Simulation summary

AlBGaInSb4 (Pm) / PET-MAD-S 1.6 (machine-learned potential) / volume per atom: 27 Å3/atom